Calculated properties

* CoPd<sub>2</sub> (Pnma): r²SCAN formation energy 0.0 eV per atom